SrCoO₆At [#149], (112̄0)-oriented surface, film thickness 5.2 Å by hybrid DFT (HSE06) => ionization potential 7.08 eV
Ba3Pt4Zn7 [P-1], neutral Zn-on-Pt antisite (7-fold site), 28-atom cell, from the pure elements by PET-OMat-S (machine-learned potential) => E_f 1.36 eV
Sn₂Se₃Te [#6], 2D sheet, 2-layer slab by rVV10 (remark: doubtful) => work function 5.66 eV
PdCu₄ [#12], (010)-oriented surface, film thickness 3.7 Å by mBEEF (remark: doubtful: it includes the strain energy of another functional's geometry) => E_surf 1.46 J/m^2
MgZrNi₂ [#38], (010)-oriented surface, film thickness 6.7 Å by hybrid DFT (HSE06) => computed band-gap energy 0.00 eV
In₂GaP₃ [#31], germanium replacing gallium (GeGa), 1 of 4 replaced by r²SCAN+D3(BJ)-ATM (remark: doubtful) => ΔE_sub 1.62 eV
Y3Pd2Sn3 [P31m] by MVS => near-Fermi-level density of states (DOS, window half-width ≈ 0.4 eV) 0.476 states/eV per atom
MgGa₆Al [#123] by DFT (LDA) => near-Fermi-level density of states (DOS, window half-width ≈ 0.4 eV) 0.373 states/eV per atom
HfTi₃VN₅ [#160], iron replacing vanadium (Fe(V)), 1 of 4 replaced by DFT-PBEsol => spin polarization around the Fermi energy 0.48 %
SrZnF5 [C2/c], Na substituting for Sr, 1 in 4 by DFT (r2SCAN) => cell parameter a 9.213 Å, b lattice parameter 6.443 Å, cell parameter along the c axis 7.989 Å, avg. dopant–NN distance (7 neighbors) 2.377 Å, change in average atomic volume -2.946 %
CrPd₄Au₄ [#139] by DFT-PBEsol (remark: not the ground state) => cell volume per atom 15.5 Å3/atom
NbRhNi [#38], titanium replacing niobium (TiNb) (next to 2 Nb, 4 Ni and 6 Rh), dopant: Ti, 12.5% by DFT (r2SCAN) => cell parameter a 3.878 Å, b lattice parameter 3.578 Å, cell parameter along the c axis 12.05 Å, avg. dopant–NN distance (12 neighbors) 2.720 Å, change in average atomic volume -0.734 %
Sm₆O₆TeS₂ [#162] by SevenNet-0 (machine-learned potential) => Debye temperature from elastic wave velocities 323.5 K
HfZrSSe₃ [#8] by PET-MAD-S 1.6+D3(BJ) (machine-learned potential) => lowest q = 0 optical phonon frequency ν_opt (minus sign if imaginary) 59.81 1/cm
CdBe₃Te₄ [#121] by DFT (r2SCAN) => crystal density 5.298 g/cm^3, mean nearest-neighbour (NN) spacing 2.506 Å, cell parameter a 5.906 Å, cell parameter along the c axis 11.68 Å, average bond length from Be to its 4 closest atoms 2.481 Å
Gd₂B₃C₂ [#65], (010)-oriented surface, film thickness 6.8 Å by DFT (r2SCAN) => work function 5.61 eV